Si substituting for Al near the a-Al₂O₃/a-InGa₃Zn₂O₈ interface, 5.0 Å into the amorphous Al2O3 from interface 2, at a site bonded to 5 O by HSE (remark: one site in one model; shallow levels aren't counted) => only stable charge state within the gap of amorphous InGa₃Zn₂O₈ 1 e